DFT results

[HSE] Cd9Ga4Te11 (Pmm2): theoretical band gap = 0.6 eV
[HSE] Sr2GaTaO6 (I4/m): theoretical band gap = 5.7 eV